Co2SSb2O (Pm, no. 6) by r2SCAN (remark: doubtful) => average DOS within approximately ±0.2 eV of the Fermi level 0.121 states/eV per atom